{"compound": "Sr2Ag4ZnAl3", "space_group": "P-4m2", "system": "neutral Va_Al defect (5-fold site), 40-atom simulation cell, with respect to the elemental phases", "method": "PBEsol+D3(BJ)", "remark": "doubtful: it includes the strain energy of another functional's geometry", "formation energy E_f [eV]": 1.17}
{"compound": "ScRh2Pt", "space_group": "P4/mmm", "system": "Ag_Rh defect, x_Ag = 25%", "method": "PBEsol+DMFT", "largest paramagnetic-state d-shell local moment at long times [μB]": 0.110, "largest instantaneous d-shell magnetic moment [μB]": 1.234}
{"compound": "Zn7Al", "space_group": "I4/mmm", "method": "PET-MAD-S 1.6 (machine-learned potential)", "average volume per atom [Å3/atom]": 14.5}
{"compound": "Ni6MnFe5", "space_group": "Cm", "method": "SevenNet-0 (machine-learned potential)", "formation energy per atom [eV/atom]": -0.02}
{"compound": "Co2ZnSn4", "space_group": "R-3m", "system": "neutral Zn_Co defect, 28-atom supercell", "method": "HSE06 hybrid DFT", "average DOS within approximately ±0.4 eV of the Fermi level [states/eV per atom]": 0.322}
{"compound": "NpO2 (neptunium(IV) oxide)", "space_group": "Fm-3m", "system": "(111) surface, 12.3 Å thick", "method": "MACE-MPA-0 (machine-learned potential)", "surface energy per unit area [J/m2]": 0.90}
{"compound": "Nb4GeSe8", "space_group": "P-1", "method": "r2SCAN meta-GGA", "average DOS within approximately ±0.4 eV of the Fermi level [states/eV per atom]": 0.491}
{"compound": "huanzalaite (magnesium tungsten oxide)", "system": "Rh_W defect, on 1 of 8 sublattice sites", "method": "vdW-DF-cx", "remark": "doubtful: it includes the strain energy of another functional's geometry", "ΔE_sub [eV]": 8.04}
{"compound": "Sn2SSe", "space_group": "Pmc21", "system": "sheet, 3 layers", "method": "r²SCAN+rVV10", "remark": "doubtful", "IP [eV]": 4.61}
{"compound": "AgCuPS4", "space_group": "I-4", "system": "neutral S-on-Ag antisite, 35-atom cell", "method": "r2SCAN meta-GGA", "mean outward NN displacement Δr around the defect [angstrom]": 0.002, "maximum atomic displacement in the host lattice [angstrom]": 0.673}
{"compound": "BaLaAgS3", "space_group": "P21/m", "system": "neutral Va_La defect, 24-atom simulation cell, with respect to the elemental phases", "method": "HSE06 hybrid DFT", "remark": "doubtful: it includes the strain energy of another functional's geometry", "formation energy E_f [eV]": 9.46}
{"compound": "Ca3PClBr2", "space_group": "P4/mmm", "method": "GGA-PBEsol", "average volume per atom [Å3/atom]": 27.1}
{"compound": "MnP-type zirconium monotelluride", "method": "r²SCAN+D3(BJ)-ATM+SOC", "average DOS within approximately ±0.2 eV of the Fermi level [states/eV per atom]": 0.392}
{"compound": "CaAg3In", "space_group": "I4mm", "method": "r²SCAN+SOC", "remark": "doubtful: it includes the strain energy of another functional's geometry", "formation energy per atom [eV/atom]": -0.19}
{"compound": "Sr8Ca (101) surface", "space_group": "I4/mmm", "system": "10.6 Å thick", "method": "GGA-PBEsol", "WF [eV]": 2.46}
{"compound": "Zr3Ni4Bi2Sb2", "space_group": "I-42m", "method": "r2SCAN meta-GGA", "formation energy per atom [eV/atom]": -0.60}
{"compound": "Ca5Au4Ge", "space_group": "P4/mmm", "system": "(101) surface, 10.4 Å film", "method": "GGA-PBEsol", "WF [eV]": 3.40}
{"compound": "SrAgP (11-20) surface", "space_group": "P63/mmc", "system": "8.7 Å thick", "method": "HSE06 hybrid DFT", "theoretical bandgap energy [eV]": 0.90}
{"compound": "In5Al", "space_group": "Fmmm", "method": "r2SCAN meta-GGA", "remark": "doubtful: the k-mesh, or the interpolation on it, may be too coarse", "lattice parameter a [angstrom]": 9.623, "b [angstrom]": 10.15, "unit-cell edge length c [angstrom]": 12.55}
{"compound": "MgRuNiGa (110) surface", "space_group": "F-43m", "system": "4.2 Å thick", "method": "MACE-MPA-0 (machine-learned potential)", "surface energy per unit area [J/m2]": 1.24}
{"compound": "Pd8GaGe2", "space_group": "Immm", "system": "Cd_Pd defect (next to 2 Ga, 2 Ge and 7 Pd), x_Cd = 12.5%", "method": "r²SCAN+rVV10", "average DOS within approximately ±0.4 eV of the Fermi level [states/eV per atom]": 0.282}
{"compound": "Ti2VSn", "space_group": "P4/mmm", "method": "HSE06 hybrid DFT", "remark": "doubtful: it includes the strain energy of another functional's geometry", "formation energy per atom [eV/atom]": -0.27}
{"compound": "In4Ga3As7", "space_group": "P1", "system": "neutral Va_In defect (site 4 of 4), 28-atom simulation cell, with respect to the elemental phases", "method": "MACE-MPA-0 (machine-learned potential)", "formation energy E_f [eV]": 1.87}
{"compound": "SnSeTe (110) surface", "space_group": "C2/m", "system": "7.6 Å thick", "method": "r2SCAN meta-GGA", "average DOS within approximately ±0.2 eV of the Fermi level [states/eV per atom]": 0.393}